[PBEsol ΔSCF on r2SCAN+rVV10 geometries] InGaZnO4 (amorphous, 6.9 surface OH per nm²), C atom (in CH3Ga; bonded to 3 H and Ga) of the adsorbed product of the step O-H* + O-GaMe2* → (O)2GaMe* + CH4 (earlier: GaMe3 binds at O-H and loses Me as CH4), coverage 0.86 per nm² (remark: its lab check passed, but had no case like this; one small patch, and a learned potential made the glass; the surface is metastable, as it has a lower form; the product may have lower forms): core-level C 1s binding energy (from the vacuum level of the adsorbate-free surface, calibrated to one measured line) = 289.19 eV